Computed values

Within DFT-PBEsol, CuWS4 (space group P2/c) (at 2 GPa) is found to have a density of states N(E) averaged over approximately EF ± 0.4 eV of 0.515 states/eV per atom.
Within SevenNet-l3i5 (machine-learned potential), tetragonal LaAgOSe (space group P4/nmm, #129) is found to have a volume per atom of 20 Å³ per atom.